## Mg6SnO8 [Fm-3m], Al on Sn's site
r2SCAN with HSE06 band edges results
remark: further charges may be stable; The perfect crystal gains by a distortion that a defect or a carrier set off in another calculation, so it is probably unstable at 0 K, and these numbers are for the undistorted form
zero-phonon line for electron capture in charge state 0: 3.91 eV
structural relaxation energy after a defect of charge 0 captures an electron: 1.56 eV
⟨ħω⟩ (e⁻ capture, initial q = 0): 62 meV
S (Huang–Rhys, lower bound) for e⁻ capture at q = 0: 25.3
classical activation energy for non-radiative electron capture by a centre of charge 0: 0.88 eV
emission maximum assuming radiative electron capture by a center of charge 0: 2.35 eV

## half-Heusler titanium cobalt antimonide [F-43m], vacant Ti site
r2SCAN with HSE06 band edges results
E_ZPL (hole capture, initial charge -3): 0.94 eV
Franck–Condon shift for hole capture at charge -3: 0.17 eV
⟨ħω⟩ (h⁺ capture, initial q = -3): 28 meV
lower-bound estimate of the Huang–Rhys parameter S for hole trapping in charge state -3: 6.1
classical barrier ΔEb for non-radiative hole capture in the -3 charge state: 0.88 eV
vertical emission energy for radiative hole capture by the -3 state: 0.77 eV

## Ba3Te2O9 [P63/mmc], C on O's site, site 6h at 0.86 0.71 0.25
r2SCAN with HSE06 band edges results
E_ZPL (hole capture, initial charge +1): 3.26 eV
Franck–Condon shift for hole capture at charge +1: 1.60 eV
⟨ħω⟩ (h⁺ capture, initial q = +1): 43 meV
lower-bound estimate of the Huang–Rhys parameter S for hole trapping in charge state +1: 37.4
classical barrier ΔEb for non-radiative hole capture in the +1 charge state: 0.44 eV
vertical emission energy for radiative hole capture by the +1 state: 1.67 eV

## Bi4V2O11 [P-1], Eu on Bi's site, site 2i at 0.25 0.47 0.66
r2SCAN with HSE06 band edges results
E_ZPL (hole capture, initial charge -1): 2.22 eV
Franck–Condon shift for hole capture at charge -1: 0.51 eV
⟨ħω⟩ (h⁺ capture, initial q = -1): 55 meV
lower-bound estimate of the Huang–Rhys parameter S for hole trapping in charge state -1: 9.3
classical barrier ΔEb for non-radiative hole capture in the -1 charge state: 1.42 eV
vertical emission energy for radiative hole capture by the -1 state: 1.71 eV

## triclinic KLi4NbO5 [P-1], Ba at the K position
r2SCAN with HSE06 band edges results
E_ZPL (hole capture, initial charge 0): 4.70 eV
Franck–Condon shift for hole capture at charge 0: 0.71 eV
⟨ħω⟩ (h⁺ capture, initial q = 0): 76 meV
lower-bound estimate of the Huang–Rhys parameter S for hole trapping in charge state 0: 9.4
classical barrier ΔEb for non-radiative hole capture in the 0 charge state: 5.58 eV
vertical emission energy for radiative hole capture by the 0 state: 3.99 eV

## β-gallium(II) sulfide [P6_3/mmc], interstitial H
r2SCAN+rVV10 with HSE06 band edges results
E_ZPL (hole capture, initial charge 0): 1.46 eV
Franck–Condon shift for hole capture at charge 0: 1.69 eV

## monoclinic LaSb3Te6 [P2_1/m], vacant Te site, 2e site (0.13, 0.25, 0.48)
r2SCAN+rVV10 with HSE06 band edges results
remark: further charges may be stable
E_ZPL (hole capture, initial charge +1): 0.49 eV
Franck–Condon shift for hole capture at charge +1: 0.40 eV
⟨ħω⟩ (h⁺ capture, initial q = +1): 9 meV
lower-bound estimate of the Huang–Rhys parameter S for hole trapping in charge state +1: 41.8
classical barrier ΔEb for non-radiative hole capture in the +1 charge state: 0.01 eV

## tetragonal ThNI (thorium nitride iodide) [P4/nmm], Nb at the Th position
r2SCAN+rVV10 with HSE06 band edges results
zero-phonon line for electron capture in charge state +1: 1.90 eV
structural relaxation energy after a defect of charge +1 captures an electron: 0.47 eV
⟨ħω⟩ (e⁻ capture, initial q = +1): 64 meV
classical activation energy for non-radiative electron capture by a centre of charge +1: 1.07 eV
emission maximum assuming radiative electron capture by a center of charge +1: 1.43 eV
luminescence band width at 300 K for capture of an electron by the defect with charge +1: 0.45 eV